Computed values

We ran RPA@PBEsol on r²SCAN+rVV10 geometries on a bilayer of WSSe (S-W-Se from the bottom) on MoSe2 midway between AbA BcB and AbA CaC stacking (anion positions in capital letters, lowest plane first, strained to remove the lattice mismatch) (remark: not checked against measurements; sensitive to the layer spacing, which this method didn't relax) and found that its total energy minus that of the AbA BcB stacking sequence is 17.98 meV per unit cell.